Q: What does transition-state theory on ωB97M-V//r2SCAN+rVV10 give for the reaction O-H* + Cu(dmap)2 → O-Cu(dmap)* + Hdmap (first ligand exchange; dmap = 1-dimethylamino-2-propoxo) on hydroxylated monoclinic HfO2(-111) surface with terminal and bridging OH densities of 2.3 and 2.3 nm⁻², respectively (slab model with a 1.31 nm² lateral cell) (remark: r2SCAN+rVV10 missed its lab check on barriers; the products lie above the transition state)?
A: The log10 of the rate constant of crossing the barrier in s⁻¹ (from the adsorbed state, 100 °C) is 10.5, the log10 of the rate constant of crossing the barrier in s⁻¹ (from the adsorbed state, 200 °C) is 11.0, the log10 of the rate constant of crossing the barrier in s⁻¹ (from the adsorbed state, 300 °C) is 11.3 and the log10 of the rate constant of crossing the barrier in s⁻¹ (from the adsorbed state, 400 °C) is 11.5.

Task: estimate the transition-state theory on r2SCAN+rVV10 result for the reaction SiHCl* → SiH* + Cl* (decomposition of an adsorbed fragment; the group's Cl moves to a surface Ge atom that is three or more bonds from its site) bridging neighbouring atoms of two dimers in one row (Ge and Ge) on otherwise unpassivated Si(001)-(2×1) with Ge in the topmost layer (slab model with a 2.36 nm² lateral cell) (remark: this method missed its lab check on barriers; the reference surface relaxed to a lower form).
Answer: log10 of the rate constant of crossing the barrier in s⁻¹ (400 °C) 5.4, log10 of the rate constant of crossing the barrier in s⁻¹ (600 °C) 7.2, log10 of the rate constant of crossing the barrier in s⁻¹ (800 °C) 8.2 and log10 of the rate constant of crossing the barrier in s⁻¹ (1000 °C) 9.0

Task: estimate the transition-state theory on HSE06-D3(BJ)//r2SCAN+rVV10 result for the reaction B(CH3)3(g) → B(CH3)2* + CH3* (dissociative adsorption; B(CH3)2 goes to the Si rest atom and CH3 to the Si adatom) at an adatom and the nearest rest atom (bare Si and bare Si) on clean Si(111) 2×2 surface with Si adatoms (slab model with a 1.54 nm² lateral cell) (remark: r2SCAN+rVV10 missed its lab check on barriers).
Answer: log10 of the rate constant of crossing the barrier in s⁻¹ (from the adsorbed state, 400 °C) 7.0, log10 of the rate constant of crossing the barrier in s⁻¹ (from the adsorbed state, 600 °C) 8.3, log10 of the rate constant of crossing the barrier in s⁻¹ (from the adsorbed state, 800 °C) 9.2 and log10 of the rate constant of crossing the barrier in s⁻¹ (from the adsorbed state, 1000 °C) 9.8

Q: What does transition-state theory on HSE06-D3(BJ)//r2SCAN+rVV10 with a CCSD(T) cluster correction give for the reaction O-Al(iBu)2* → O-AlH(iBu)* + Me2C=CH2 (β-hydride elimination; following O-H* + Al(iBu)3 → O-Al(iBu)2* + isobutane; the grafted Al is bonded to one O and one OH of the surface) on α-cristobalite SiO2(101) slab with 4.9 single Si–OH groups per square nanometer of surface (simulation box cross-sectional area: 1.63 nm2) (remark: not checked against measurements; a higher saddle may lie on the way; the products lie above the transition state)?
A: The log10 of the rate constant of crossing the barrier in s⁻¹ (100 °C) is -11.9, the log10 of the rate constant of crossing the barrier in s⁻¹ (200 °C) is -6.5, the log10 of the rate constant of crossing the barrier in s⁻¹ (300 °C) is -3.0 and the log10 of the rate constant of crossing the barrier in s⁻¹ (400 °C) is -0.5.

Task: estimate the transition-state theory on rev-vdW-DF2//r2SCAN+rVV10 result for the reaction CH2* → CH* + H* (decomposition of an adsorbed fragment; the group's H moves to a surface Ge atom that is bonded to its site) bridging neighbouring atoms of two dimers in one row (Ge and Ge) on otherwise clean germanium (001)-(2×1) surface (slab model with a 2.56 nm² lateral cell) (remark: r2SCAN+rVV10 missed its lab check on barriers; the surface rearranged as it relaxed).
Answer: log10 of the rate constant of crossing the barrier in s⁻¹ (300 °C) -8.5, log10 of the rate constant of crossing the barrier in s⁻¹ (400 °C) -5.2 and log10 of the rate constant of crossing the barrier in s⁻¹ (500 °C) -2.8

Q: What does transition-state theory on ωB97M-V//r2SCAN+rVV10 give for the reaction O-H* + O-Ti(OH)3* → (O)2Ti(OH)2* + H2O (condensation; following O-H* + TiCl4 → O-TiCl3* + HCl and then O-TiCl3* + H2O → O-TiCl2(OH)* + HCl and then O-TiCl2(OH)* + H2O → O-TiCl(OH)2* + HCl and then O-TiCl(OH)2* + H2O → O-Ti(OH)3* + HCl; the grafted Ti is bonded to two O of the surface) on hydroxylated anatase TiO2(001), OH_t density = 4.7 nm⁻² (t = terminal) (slab model with a 1.28 nm² lateral cell) (remark: not checked against measurements; the products lie above the transition state)?
A: The log10 of the rate constant of crossing the barrier in s⁻¹ (100 °C) is 6.3, the log10 of the rate constant of crossing the barrier in s⁻¹ (200 °C) is 7.6, the log10 of the rate constant of crossing the barrier in s⁻¹ (300 °C) is 8.4 and the log10 of the rate constant of crossing the barrier in s⁻¹ (400 °C) is 9.0.

Q: What does transition-state theory on HSE06-D3(BJ)//r2SCAN+rVV10 give for the reaction WF5* → WF4* + F* (further dissociation; following WF6 → WF5* + F*; the grafted W is bonded to three N of the surface) on bare β-Si3N4(0001) (slab model with a 1.50 nm² lateral cell) (remark: not checked against measurements; the starting surface has a lower form)?
A: The log10 of the rate constant of crossing the barrier in s⁻¹ (100 °C) is 2.7, the log10 of the rate constant of crossing the barrier in s⁻¹ (200 °C) is 4.8, the log10 of the rate constant of crossing the barrier in s⁻¹ (300 °C) is 6.2 and the log10 of the rate constant of crossing the barrier in s⁻¹ (400 °C) is 7.2.

Task: estimate the transition-state theory on r2SCAN+rVV10 result for the reaction O-H* + Si2Cl6 → O-Si(SiCl3)Cl2* + HCl (first ligand exchange; SiCl3 = trichlorosilyl) on amorphous Al2O3 with 7.2 OH/nm² (slab model with a 1.11 nm² lateral cell) (remark: this method missed its lab check on barriers; a higher saddle may lie on the way; one patch of a glass that a learned potential made; other bonds change too).
Answer: log10 of the rate constant of crossing the barrier in s⁻¹ (from the adsorbed state, 100 °C) 11.2, log10 of the rate constant of crossing the barrier in s⁻¹ (from the adsorbed state, 200 °C) 11.5, log10 of the rate constant of crossing the barrier in s⁻¹ (from the adsorbed state, 300 °C) 11.7 and log10 of the rate constant of crossing the barrier in s⁻¹ (from the adsorbed state, 400 °C) 11.9

Q: What does transition-state theory on r2SCAN+rVV10 give for the reaction ZnEt2 → ZnEt* + Et* (dissociative adsorption) on bare InAs(110) surface (slab model with a 1.57 nm² lateral cell) (remark: this method missed its lab check on barriers)?
A: The log10 of the rate constant of crossing the barrier in s⁻¹ (from the adsorbed state, 100 °C) is 7.8, the log10 of the rate constant of crossing the barrier in s⁻¹ (from the adsorbed state, 200 °C) is 8.8, the log10 of the rate constant of crossing the barrier in s⁻¹ (from the adsorbed state, 300 °C) is 9.4 and the log10 of the rate constant of crossing the barrier in s⁻¹ (from the adsorbed state, 400 °C) is 9.8.

Q: What does transition-state theory on ωB97M-V//r2SCAN+rVV10 give for the ligand transfer F* + HCl → Cl* + HF, which hands Cl to a top In atom (originally bonded to 3 O and 3 F) on fluorine-terminated bixbyite-type In2O3(111) with a F surface density of 3.4 nm⁻² (periodic surface cell, 1.78 nm² in area) (remark: r2SCAN+rVV10 missed its lab check on barriers; a barrierless path may exist; the reagent may bind far more strongly at the surface's O)?
A: The log10 of the rate constant of crossing the barrier in s⁻¹ (from the adsorbed state, 150 °C) is 6.8 and the log10 of the rate constant of crossing the barrier in s⁻¹ (from the adsorbed state, 250 °C) is 7.7.

Q: What does transition-state theory on RPBE//r2SCAN+rVV10 give for the reaction O-SnMe3* + H2O → O-SnMe2(OH)* + CH4 (co-reactant's ligand exchange; following O-H* + SnMe4 → O-SnMe3* + CH4; the grafted Sn is bonded to one O of the surface) on hydroxylated rutile SnO2(110), with 4.7 terminal OH and 4.7 bridging OH per nm² (1.29 nm² cell) (remark: r2SCAN+rVV10 missed its lab check on barriers; other bonds change too; sensitive to the slab's thickness)?
A: The log10 of the rate constant of crossing the barrier in s⁻¹ (from the adsorbed state, 300 °C) is -0.8.

Task: estimate the transition-state theory on RPBE//r2SCAN+rVV10 result for the reaction O-H* + WF6 → O-WF5* + HF (first ligand exchange) on hydroxylated cubic bixbyite Y2O3(111) with 3.1 bridging OH groups per nm² (slab model with a 1.94 nm² lateral cell) (remark: r2SCAN+rVV10 missed its lab check on barriers; a higher saddle may lie on the way; a more strongly bound state lies off this path; other bonds change too).
Answer: log10 of the rate constant of crossing the barrier in s⁻¹ (from the adsorbed state, 100 °C) -8.2, log10 of the rate constant of crossing the barrier in s⁻¹ (from the adsorbed state, 200 °C) -3.8, log10 of the rate constant of crossing the barrier in s⁻¹ (from the adsorbed state, 300 °C) -1.0 and log10 of the rate constant of crossing the barrier in s⁻¹ (from the adsorbed state, 400 °C) 1.0

Q: What does transition-state theory on RPBE//r2SCAN+rVV10 give for the etch step *Ga + *OH + HCl(g) → *Ga-Cl + H2O(g) (HCl turning OH into H2O) on GaAs(110) terminated by one OH per top Ga and one H per top As (periodic surface cell, 1.35 nm² in area) (remark: not checked against measurements; a higher saddle may lie on the way; the saddle covers only a later part of the step; the surface is metastable, as it has a lower form)?
A: The log10 of the rate constant of crossing the barrier in s⁻¹ (from the start of the path, 25 °C) is 8.1 and the log10 of the rate constant of crossing the barrier in s⁻¹ (from the start of the path, 250 °C) is 10.1.

Q: What does transition-state theory on RPBE//r2SCAN+rVV10 give for the etch step (*NH)2(*O)Si(OH) + HF(g) + H2O(g) → (*NH)2SiF(OH) + *OH + H2O(g) (HF breaking the Si-O back bond, with H2O as the proton's relay) on amorphous Si2N2O with 1.7 NH2, 3.4 OH and 3.4 NH per nm² (at the Si that starts bonded to O at 1.62, O at 1.66, N at 1.70 and N at 1.73 Å, whose 1.66 Å bond breaks, 1.18 nm² cell) (remark: r2SCAN+rVV10 missed its lab check on barriers; a lower path may exist; its edge-sharing tetrahedra may be unusually reactive; one patch of a glass that a learned potential made; one site of one small amorphous model; the surface is metastable, as it has a lower form)?
A: The log10 of the rate constant of crossing the barrier in s⁻¹ (from the adsorbed state, 25 °C) is -36.4, the log10 of the rate constant of crossing the barrier in s⁻¹ (from the adsorbed state, 250 °C) is -15.8 and the log10 of the rate constant of crossing the barrier in s⁻¹ (from the adsorbed state, 600 °C) is -4.9.

Q: What does transition-state theory on r2SCAN+rVV10 give for the reaction ZrCl4 → ZrCl3* + Cl* (dissociative adsorption) on bare wurtzite ZnO(10-10) (simulation box cross-sectional area: 1.34 nm2) (remark: this method missed its lab check on barriers)?
A: The log10 of the rate constant of crossing the barrier in s⁻¹ (from the adsorbed state, 100 °C) is 7.7, the log10 of the rate constant of crossing the barrier in s⁻¹ (from the adsorbed state, 200 °C) is 8.9, the log10 of the rate constant of crossing the barrier in s⁻¹ (from the adsorbed state, 300 °C) is 9.6 and the log10 of the rate constant of crossing the barrier in s⁻¹ (from the adsorbed state, 400 °C) is 10.1.

Q: What does transition-state theory on rev-vdW-DF2//r2SCAN+rVV10 give for the ligand transfer Cl* + Ga(CH3)3 → CH3* + GaCl(CH3)2, which hands CH3 to a top Cu atom (originally bonded to 3 Cl) on (110) CuCl surface (periodic surface cell, 1.60 nm² in area) (remark: r2SCAN+rVV10 missed its lab check on barriers; a higher saddle may lie on the way; a lower path may exist; other bonds change too; the products lie above the transition state; the whole slab distorted, so it may not be the real surface)?
A: The log10 of the rate constant of crossing the barrier in s⁻¹ (from the adsorbed state, 150 °C) is 2.7, the log10 of the rate constant of crossing the barrier in s⁻¹ (from the adsorbed state, 250 °C) is 4.4 and the log10 of the rate constant of crossing the barrier in s⁻¹ (from the adsorbed state, 350 °C) is 5.6.

Task: estimate the transition-state theory on HSE06-D3(BJ)//r2SCAN+rVV10 result for the etch step CH3Cl(g) → CH3 (on 1 O) + Cl (on 1 W) (CH3Cl breaking its C-Cl bond) on m-WO3(001), clean surface (periodic surface cell, 1.08 nm² in area) (remark: not checked against measurements).
Answer: log10 of the rate constant of crossing the barrier in s⁻¹ (from the adsorbed state, 600 °C) -0.3

Task: estimate the transition-state theory on rev-vdW-DF2//r2SCAN+rVV10 result for the etch step *TiF2 + *F → TiF3(g) (the Ti is an adatom, and takes F from the terrace) on F-covered Ti(0001) (7.6 F atoms per nm² on the terrace) (periodic surface cell, 1.19 nm² in area) (remark: not checked against measurements; a higher saddle may lie on the way; its electronic state is in doubt; r2SCAN+rVV10's magnetism here may be an artefact; the products lie above the transition state).
Answer: log10 of the rate constant of crossing the barrier in s⁻¹ (25 °C) -0.7, log10 of the rate constant of crossing the barrier in s⁻¹ (250 °C) 5.4 and log10 of the rate constant of crossing the barrier in s⁻¹ (600 °C) 8.6

Task: estimate the transition-state theory on HSE06-D3(BJ)//r2SCAN+rVV10 result for the reaction In(CH3)2* → InCH3* + CH3* (decomposition of an adsorbed fragment; the group's CH3 moves to a surface In atom that is bonded to its site, and its In atom bonds to a surface In atom that is bonded to its site) at two bonded surface atoms (In-CH3 and P-In(CH3)2) on otherwise adsorbate-free InP(110) surface (slab model with a 1.47 nm² lateral cell) (remark: r2SCAN+rVV10 missed its lab check on barriers; the surface rearranged as it relaxed).
Answer: log10 of the rate constant of crossing the barrier in s⁻¹ (from the start of the path, 400 °C) 8.4, log10 of the rate constant of crossing the barrier in s⁻¹ (from the start of the path, 550 °C) 9.3 and log10 of the rate constant of crossing the barrier in s⁻¹ (from the start of the path, 700 °C) 9.8

Q: What does transition-state theory on r2SCAN+rVV10 give for the reaction H2S → SH* + H* (dissociative adsorption) on W(110) with an ordered (2×1) O adlayer in triply coordinated sites at θ = 1/2 (slab model with a 1.13 nm² lateral cell) (remark: this method missed its lab check on barriers)?
A: The log10 of the rate constant of crossing the barrier in s⁻¹ (from the adsorbed state, 100 °C) is 10.1, the log10 of the rate constant of crossing the barrier in s⁻¹ (from the adsorbed state, 200 °C) is 10.6, the log10 of the rate constant of crossing the barrier in s⁻¹ (from the adsorbed state, 300 °C) is 10.8 and the log10 of the rate constant of crossing the barrier in s⁻¹ (from the adsorbed state, 400 °C) is 11.0.

Task: estimate the transition-state theory on r2SCAN+rVV10 result for the reaction InCH3(g) + NH2* → NH(InH(CH3))* (insertion in a surface bond) at a surface In atom on InN(0001) with co-adsorbed H on surrounding sites (H on 3 of every 4 surface atoms, including a neighbouring In, 1.30 nm² slab cell) (remark: not checked against measurements; a higher saddle may lie on the way; the path was followed in a higher electronic state; the surface rearranged as it relaxed).
Answer: log10 of the rate constant of crossing the barrier in s⁻¹ (from the adsorbed state, 400 °C) -3.1, log10 of the rate constant of crossing the barrier in s⁻¹ (from the adsorbed state, 550 °C) -0.1 and log10 of the rate constant of crossing the barrier in s⁻¹ (from the adsorbed state, 700 °C) 1.9

Task: estimate the transition-state theory on RPBE//r2SCAN+rVV10 result for the reaction O-H* + TaCl5 → O-TaCl4* + HCl (first ligand exchange) on monoclinic ZrO2(001) hydroxylated to 7.5 bridging OH/nm² (simulation box cross-sectional area: 1.07 nm2) (remark: r2SCAN+rVV10 missed its lab check on barriers; a higher saddle may lie on the way; a lower path may exist; the saddle may be that of another motion).
Answer: log10 of the rate constant of crossing the barrier in s⁻¹ (from an intermediate, 100 °C) 0.2, log10 of the rate constant of crossing the barrier in s⁻¹ (from an intermediate, 200 °C) 3.1, log10 of the rate constant of crossing the barrier in s⁻¹ (from an intermediate, 300 °C) 5.0 and log10 of the rate constant of crossing the barrier in s⁻¹ (from an intermediate, 400 °C) 6.4

Task: estimate the transition-state theory on r2SCAN+rVV10 result for the reaction O-SiHCl2* + H2O → O-SiHCl(OH)* + HCl (co-reactant's ligand exchange; following O-H* + SiHCl3 → O-SiHCl2* + HCl; the grafted Si is bonded to one O of the surface) on amorphous InGaZnO4 with 6.9 OH/nm² (slab model with a 1.16 nm² lateral cell) (remark: this method missed its lab check on barriers; a higher saddle may lie on the way; a lower path may exist; one patch of a glass that a learned potential made).
Answer: log10 of the rate constant of crossing the barrier in s⁻¹ (from the adsorbed state, 300 °C) 2.6 and log10 of the rate constant of crossing the barrier in s⁻¹ (from the adsorbed state, 400 °C) 3.9

Q: What does transition-state theory on HSE06-D3(BJ)//r2SCAN+rVV10 give for the reaction N-GaMe2* + N2H4 → N-GaMe(NHNH2)* + CH4 (co-reactant's ligand exchange; following N-H* + GaMe3 → N-GaMe2* + CH4; the grafted Ga is bonded to one N and one NH2 of the surface) on GaN(10-10) with every surface Ga capped by one NH2 and every surface N by one H (simulation box cross-sectional area: 0.99 nm2) (remark: r2SCAN+rVV10 missed its lab check on barriers)?
A: The log10 of the rate constant of crossing the barrier in s⁻¹ (from the adsorbed state, 100 °C) is -12.6, the log10 of the rate constant of crossing the barrier in s⁻¹ (from the adsorbed state, 200 °C) is -7.2, the log10 of the rate constant of crossing the barrier in s⁻¹ (from the adsorbed state, 300 °C) is -3.7 and the log10 of the rate constant of crossing the barrier in s⁻¹ (from the adsorbed state, 400 °C) is -1.2.

Q: What does transition-state theory on rev-vdW-DF2//r2SCAN+rVV10 give for the reaction MoF6 → MoF5* + F* (dissociative adsorption) on bare Cu(111) (0.88 nm² cell) (remark: r2SCAN+rVV10 missed its lab check on barriers; a higher saddle may lie on the way; its electronic state is in doubt; the path was followed in a higher electronic state)?
A: The log10 of the rate constant of crossing the barrier in s⁻¹ (from the adsorbed state, 300 °C) is 1.9 and the log10 of the rate constant of crossing the barrier in s⁻¹ (from the adsorbed state, 400 °C) is 3.4.

Task: estimate the transition-state theory on r2SCAN+rVV10 result for the reaction NH2* + H* → NH3(g) (recombinative desorption) at two neighbouring top atoms (Ga-NH2 and Ga-H) on otherwise H-covered Al0.5Ga0.5N(0001) (H on three top atoms in four, 1.02 nm² cell) (remark: this method missed its lab check on barriers; one random arrangement of the alloy; the products lie above the transition state; the surface rearranged as it relaxed).
Answer: log10 of the rate constant of crossing the barrier in s⁻¹ (from the start of the path, 700 °C) 4.5, log10 of the rate constant of crossing the barrier in s⁻¹ (from the start of the path, 900 °C) 6.2 and log10 of the rate constant of crossing the barrier in s⁻¹ (from the start of the path, 1100 °C) 7.3